Simulation summary

Within DFT (r2SCAN), the Nb-Fe-Rh compound NbFeRh2 [#123] is found to have a mean Bader basin volume (Nb) of 12.5 Å³, a mean Bader basin volume (Fe) of 11.4 Å³ and a mean Bader basin volume (Rh) of 16.6 Å³.

Within DFT (r2SCAN), the Co-Fe-Al compound Co2FeAl [#123] is found to have a mean Bader charge (Co) of -1.10 e, a mean Bader charge (Fe) of 0.24 e and a mean Bader charge (Al) of 1.96 e.

thallium silver magnesium fluoride (Tl3AgMg2F9) [#12] was studied in r2SCAN shifted to the HSE06 gap, where its calculated onset above band gap equals 0.02 eV, its onset of direct absorption at 10 per μm equals 4.84 eV, its direct absorption at 589 nm equals 0.72 per μm and its efficiency of an ideal solar cell 0.5 μm thick by direct absorption equals 23.4 %.

(P3N5H5Cl4)(P2O2NCl4) [#2] was studied in DFT (r2SCAN), where its r2SCAN gap without the coupling equals 4.49 eV.